Calculated properties

formula; symmetry; case; theory; remark; electron band mass [m₀]; observed
Na2HgO2; I4/mmm; -; DFT-r2SCAN; -; 0.66; -
hexagonal Li3P; -; -; rSCAN; -; 0.30; -
InB3N4; P-43m; (001) in-plane biaxial strain of +0.75%; GFN1-xTB (tight binding); doubtful; 0.65; -
zinc-blende CdTe; F-43m; -; RPBE; -; 0.07; electron mass 0.092 m_e (bare mass, polaron effect removed, cyclotron resonance)
cubic Rb2S; -; -; rSCAN; -; 0.35; -
delafossite CuInO2; R-3m; -; DFT-PBE; doubtful: the gap is so narrow that the bands may be inverted; 0.48; -
ScAlN2; P4/mmm; -; DFT-PBE; -; 0.24; -
GeC; R-3m; +3% uniaxial strain parallel to [1-100]; DFT-PBEsol; doubtful; 0.34; -
Rb3KI4; Pm-3m; -; DFT-PBEsol; -; 0.33; -
Zn2STe; P3m1; -; WC; doubtful: the gap is so narrow that the bands may be inverted; 0.11; -
AlBNP; P3m1; +0.5% uniaxial strain parallel to [11-20]; DFT-PBE; -; 0.27; -
cuprite (Cu2O); -; -; TPSS; -; 0.93; electron mass 1 m_e
C; Fd-3m; -1.6% biaxial strain in the (001) plane; DFT-PBE; -; 0.40; unstrained C (diamond, Fd-3m): electron mass 0.386 m_e (single crystal, conductivity, time-resolved cyclotron resonance)
CdS; P63mc; using the CdSe cell parameters; r²SCAN+D3(BJ); -; 0.14; unstrained CdS (wurtzite, P63mc): electron mass 0.205 m_e (single crystal, exciton magneto-absorption)
RbSnAs; P63mc; -; DFT (LDA); -; 0.13; -
wurtzite BN; -; -; non-SCC DFTB (tight binding); -; 0.74; -
Mg2GeO4; Fd-3m; (001) in-plane biaxial strain of +2.25%; DFT-PBEsol; -; 0.31; -
Ca3Ga3SnGe2H3; R3; -; GLLB-SC; -; 0.21; -
YTaO4; I41/amd; -; DFT-PBEsol; -; 0.59; -
spinel CdAl2S4; -; -; DFT-r2SCAN; -; 0.43; -
NaCl-type NaI; -; 1 GPa; DFT (LDA); -; 0.25; -
MgCN2; R-3m; -; DFT-PBEsol; -; 0.95; -
Sc3AlN4; I4/mmm; +1% biaxial strain in (001), no Poisson relaxation; LAK; -; 0.31; -
zinc-blende InP; F-43m; +0.75% biaxial strain in the (001) plane; vdW-DF-C09; -; 0.04; unstrained InP (F-43m): electron mass 0.077 m_e (at Γ)